First-principles data

Hf5Co2Au (space group I4/mcm) | DFT (r2SCAN) | lattice constant a: 7.175 Å | lattice constant c: 11.37 Å
YZnGe (space group P63/mmc), Cu_Zn defect, on 1 of 12 sublattice sites | DFT (r2SCAN) | lattice constant a: 4.182 Å | lattice constant c: 15.90 Å | mean distance from the doped site to its 3 nearest neighbours: 2.425 Å | change in volume per atom: -0.297 %
χ-WCo3, Mg_Co defect, on 1 of 18 sublattice sites | DFT (r2SCAN) | lattice constant a: 5.096 Å | lattice constant c: 4.133 Å | mean distance from the doped site to its 12 nearest neighbours: 2.593 Å | change in volume per atom: 1.851 %
Co2PtAl3 (space group P2/m) | DFT (r2SCAN) | lattice constant a: 3.984 Å | lattice constant b: 3.139 Å | lattice constant c: 6.262 Å | density: 8.809 g/cm³ | mean distance to the nearest neighbour: 2.479 Å | mean distance from Pt to its 14 nearest neighbours: 2.718 Å
MgBeSi2P4 (space group I-4), In_Si defect (site 1 of 2), on 1 of 10 sublattice sites | DFT (r2SCAN) | lattice constant a: 5.352 Å | lattice constant c: 10.64 Å | mean distance from the doped site to its 4 nearest neighbours: 2.501 Å | change in volume per atom: 1.781 %
MnFe2Pt2Ni5 (space group P4/mmm), Cu_Ni defect (next to 4 Fe, 4 Ni and 4 Pt), Cu doping level: 20% | DFT (PBEsol) | lattice constant a: 2.616 Å | lattice constant c: 17.48 Å | mean distance from the doped site to its 12 nearest neighbours: 2.597 Å | change in volume per atom: 0.885 %
FeAuZn (space group P4/nmm) | DFT (r2SCAN) | lattice constant a: 3.056 Å | lattice constant c: 9.264 Å | density: 12.22 g/cm³ | mean distance to the nearest neighbour: 2.575 Å | shortest distance between two atoms: 2.443 Å
La2Sc4Ge3O2 (space group I4/mmm) | DFT (r2SCAN) | lattice constant a: 4.325 Å | lattice constant c: 23.79 Å
Zn2Si3O8 (space group C2/m) | hybrid DFT (HSE06) | lattice constant a: 12.30 Å | lattice constant b: 2.750 Å | lattice constant c: 9.166 Å
SO3 (space group P21/c), Sb substituting for S, 25% Sb | r2SCAN+D3(BJ) (remark: doubtful) | lattice constant a: 5.901 Å | lattice constant c: 9.100 Å
La3Pt4Zn4 (space group C2/m), Ni substituting for Zn, 1 in 12 | DFT (r2SCAN) | lattice constant a: 8.521 Å | lattice constant b: 14.42 Å | lattice constant c: 4.153 Å | mean distance from the doped site to its 10 nearest neighbours: 2.859 Å | change in volume per atom: -0.787 %
MnV2ZrO6 (space group R3), Mg substituting for V (site 1 of 2), 1 in 8 | DFT (r2SCAN) | lattice constant a: 5.205 Å | lattice constant c: 13.96 Å | mean distance from the doped site to its 6 nearest neighbours: 2.090 Å | change in volume per atom: -0.327 %
antifluorite magnesium silicide, Nb_Mg defect, Nb doping level: 3.85% | DFT (r2SCAN) | lattice constant a: 6.323 Å | mean distance from the doped site to its 4 nearest neighbours: 2.651 Å | change in volume per atom: -0.692 %
indium bismuthide (space group P63mc) | DFT (r2SCAN) | lattice constant a: 4.767 Å | lattice constant c: 7.844 Å | density: 6.966 g/cm³ | mean distance to the nearest neighbour: 2.924 Å | shortest distance between two atoms: 2.924 Å
Zr3AlN (space group Cmcm), Pb_Zr defect (14-fold site), Pb doping level: 8.33% | DFT (r2SCAN) | lattice constant a: 3.292 Å | lattice constant b: 11.65 Å | lattice constant c: 9.220 Å | mean distance from the doped site to its 2 nearest neighbours: 2.593 Å | change in volume per atom: 1.059 %
Ca2PtPd3Ga4 (space group C222), Cd substituting for Ga (site 2 of 3), 1 in 12 | DFT (PBEsol) | lattice constant a: 5.768 Å | lattice constant b: 5.773 Å | lattice constant c: 11.07 Å | mean distance from the doped site to its 4 nearest neighbours: 2.700 Å | change in volume per atom: 1.069 %
ordered HfPtSe1.5Te2.5 (space group P1) | r2SCAN+rVV10 | lattice constant a: 3.886 Å | lattice constant b: 6.727 Å | lattice constant c: 12.74 Å
SrMg2P2O8 (space group P-3) | hybrid DFT (HSE06) | lattice constant a: 5.238 Å | lattice constant c: 7.868 Å | density: 2.897 g/cm³ | mean distance to the nearest neighbour: 1.666 Å | shortest distance between two atoms: 1.507 Å
MoNi7 (space group Fm-3m), Pb substituting for Mo, 1 in 4 | DFT (r2SCAN) | lattice constant a: 7.127 Å | mean distance from the doped site to its 12 nearest neighbours: 2.607 Å | change in volume per atom: 2.092 %
Rb2ZnPo2 (space group Ibam) | DFT (r2SCAN) | lattice constant a: 7.714 Å | lattice constant b: 14.96 Å | lattice constant c: 7.268 Å
CaYRhGa (space group Amm2), Pb_Ga defect, Pb doping level: 14.3% | DFT (r2SCAN) | lattice constant a: 3.996 Å | lattice constant b: 4.147 Å | lattice constant c: 11.42 Å | mean distance from the doped site to its 2 nearest neighbours: 2.846 Å | change in volume per atom: 1.742 %
chromium disulfide (space group R3m), P_S defect (site 1 of 2), on 1 of 32 sublattice sites | rVV10 | lattice constant a: 3.088 Å | lattice constant c: 18.04 Å | mean distance from the doped site to its 3 nearest neighbours: 2.348 Å | change in volume per atom: -0.596 %
baddeleyite-type TiO2 (space group P21/c), Sn substituting for Ti, 1 in 8 | hybrid DFT (HSE06) | lattice constant a: 4.849 Å | lattice constant b: 4.856 Å | lattice constant c: 5.121 Å | mean distance from the doped site to its 7 nearest neighbours: 2.097 Å | change in volume per atom: 3.378 %
Fe3W (space group Pm-3m) | DFT (PBEsol) | lattice constant a: 3.570 Å | density: 12.82 g/cm³ | mean distance to the nearest neighbour: 2.524 Å | mean distance from Fe to its 12 nearest neighbours: 2.524 Å